4H-SiC, interstitial Cl (Cl_i) diffusion, path: the lowest for long-range travel within one plane, charge -1 by HSE (remark: a rival form or path lies close; not checked against measurements) -> lowest principal value of the migration dipole tensor, P_saddle − ⟨P_ground⟩ with the ground state averaged over its orientations (positive when it dilates the lattice) -2.8 eV, middle eigenvalue of ΔP = P_saddle − ⟨P_ground state⟩, with ⟨ ⟩ the average over orientations (positive for lattice expansion) -2.6 eV, highest principal value of the activation elastic dipole tensor (saddle point minus orientation-averaged ground state, positive for expansion) 10.7 eV
monoclinic HfO2 [P21/c], interstitial Mn (Mn_i) diffusion, path: the lowest for long-range travel within one plane, charge +3 by HSE (remark: a rival form or path lies close; the supercell may bias an open shell's anisotropy; not checked against measurements) -> lowest principal value of the migration dipole tensor, P_saddle − ⟨P_ground⟩ with the ground state averaged over its orientations (positive when it dilates the lattice) 6.3 eV, middle eigenvalue of ΔP = P_saddle − ⟨P_ground state⟩, with ⟨ ⟩ the average over orientations (positive for lattice expansion) 21.4 eV, highest principal value of the activation elastic dipole tensor (saddle point minus orientation-averaged ground state, positive for expansion) 29.8 eV
alpha-Al2O3 [R-3c], vacancy-mediated C diffusion on the O sublattice, path: the lowest for long-range travel, charge -2 by GGA-PBEsol (remark: a rival form or path lies close; not checked against measurements) -> lowest principal value of the migration dipole tensor, P_saddle − ⟨P_ground⟩ with the ground state averaged over its orientations (positive when it dilates the lattice) -0.4 eV, middle eigenvalue of ΔP = P_saddle − ⟨P_ground state⟩, with ⟨ ⟩ the average over orientations (positive for lattice expansion) 7.1 eV, highest principal value of the activation elastic dipole tensor (saddle point minus orientation-averaged ground state, positive for expansion) 9.1 eV
zinc-blende GaAs, interstitial N (N_i) diffusion, path: the lowest for long-range travel, charge 0 by HSE (remark: the same calculation in r2SCAN missed its lab check) -> lowest principal value of the migration dipole tensor, P_saddle − ⟨P_ground⟩ with the ground state averaged over its orientations (positive when it dilates the lattice) -2.5 eV, middle eigenvalue of ΔP = P_saddle − ⟨P_ground state⟩, with ⟨ ⟩ the average over orientations (positive for lattice expansion) -0.8 eV, highest principal value of the activation elastic dipole tensor (saddle point minus orientation-averaged ground state, positive for expansion) 6.0 eV